DFT results

Formula & Space group & Case & Theory & Computed VBM–CBM gap [eV] & expt. \\
\hline
Al3AsP2 & P3m1, trigonal & (11-20) slab, thickness t = 5.9 Å & HSE06 & 1.0 & - \\
zinc-blende mercuric selenide & F-43m, cubic & (1 1 0) slab, thickness t = 11.1 Å & HSE06 & 0.9 & bulk HgSe (F-43m): band gap = 0.0 eV (zero-gap material) \\
Hg2Mg2S3Se & R3m, rhombohedral & (11-20) slab, thickness t = 4.2 Å & r2SCAN & 2.9 & - \\
S3SeSnZr & - & ultrathin sheet & PBEsol & 0.0 & - \\
CaSeO4 & I41/a & - & HSE06@PBE & 5.5 & - \\
Cu2InO4Sc & P-3m1, trigonal & (11-20) slab, thickness t = 8.1 Å & r2SCAN & 0.7 & - \\
CrCuF4 & Cmmm, orthorhombic & (1 0 0) slab, thickness t = 13.5 Å & PBEsol & 0.0 & - \\
InAl2P3 & P3m1 & - & HSE06 & 2.1 & - \\